Calculations on the surface reaction Pt(CH2CHCH2)2* → Pt(CH2CHCH2)(CH2CHCH)* + H* over PtSi(011), Si-terminated, axes b < a < c, with a preadsorbed Si density of 15.8 per nm² (1.58 nm² cell) with RPBE//rev-vdW-DF2 (remark: the surface itself rearranges; the layer rearranges into a higher form than its reference, and a lower one may exist; the search may have missed a lower arrangement of the layer; it binds differently on the clean surface) yield a TS energy shift, covered minus clean surface, gas-referenced of 1.44 eV. Calculations on the reaction CH3CH2I* → CH2CH2I* + H* on Ru(0001) precovered with 1.3 DMBD per nm² (1.59 nm² cell, dmbd: 2,3-dimethylbutadiene) with optB88-vdW//rev-vdW-DF2 (remark: the same calculation in rev-vdW-DF2 missed its lab check on clean surfaces' barriers; a reactant or product has no intact minimum; the clean surface's cell may differ in width; the clean surface's value is doubtful; further bonds break past the saddle) yield a TS energy shift, covered minus clean surface, gas-referenced of 0.13 eV.